compound & space group & theory & result \\
\hline
TaSbO₅ & Cmmm, No. 65 & PBE & lattice constant a 7.538 Å; lattice constant b 9.383 Å; lattice constant c 7.528 Å; density 4.774 g/cm³; mean distance to the nearest neighbour 1.920 Å; shortest distance from Ta to its first shell of neighbours 1.891 Å \\
InGaAsSb & P3m1, No. 156 & PBEsol+D3(BJ) & density of states within about 0.2 eV of the Fermi level 0.118 states/eV per atom \\